When vanadium substituting for Zr in Se8Sn2Zr3 (C2/m) (Wyckoff position 4h (0, 0.26, 0.5)) is calculated with r²SCAN+rVV10 with HSE06 band edges (remark: further charges may be stable), the ZPL position for hole capture by a center of charge -2 is 0.50 eV, the Franck-Condon shift d_FC for capture of a hole by a center of charge -2 is 0.23 eV, the average phonon energy ⟨ħω⟩ for hole trapping at a defect of charge -2 is 18 meV, the Huang–Rhys factor S (lower bound, hole capture, q = -2) is 12.6, the classical energy barrier for hole capture by multiphonon emission at charge -2 is 0.08 eV and the luminescence peak if a centre of charge -2 captures a hole radiatively is 0.27 eV.